We ran HSE06 ΔSCF on r2SCAN+rVV10 geometries on a surface Ge atom (bonded to 3 Ge, and to C of the adsorbate; 0.4 Å below the adsorbate-free surface's top heavy atom) beside reacted InMe3 (split into C2H6In (on Ge) and CH3 (on Ge)) on bare Ge(100) in the p(2×2) buckled-dimer reconstruction (adsorbed at a surface density of 0.78 × 10¹⁴ per cm²) (remark: its lab check passed, but had no case like this; a 3p hole stands in for the 3d one; other products may be lower) and found that its core-level Ge 3d5/2 binding energy (from the vacuum level of the adsorbate-free surface, calibrated to one measured line) is 33.79 eV and its core-level Ge 3d5/2 binding-energy shift (relative to the substrate's own line) is -0.04 eV.

We ran PBEsol ΔSCF on r2SCAN+rVV10 geometries on a surface Ge atom (bonded to H and 2 Ge; 0.3 Å above the adsorbate-free surface's top heavy atom) beside intact adsorbed 1,3-dimethylimidazol-2-ylidene on dimerized (100) surface of Si$_{0.5}$Ge$_{0.5}$ with (2×1) periodicity and one hydrogen atom adsorbed on each dimer atom (adsorbed at a surface density of 0.82 × 10¹⁴ per cm²) (remark: one random arrangement of the alloy; a 3p hole stands in for the 3d one; at best metastable, as a reacted form is lower; a bond of the surface opens) and found that its core-level Ge 3d5/2 binding energy (from the vacuum level of the adsorbate-free surface, calibrated to one measured line) is 32.97 eV and its core-level Ge 3d5/2 binding-energy shift (relative to the substrate's own line) is -0.72 eV.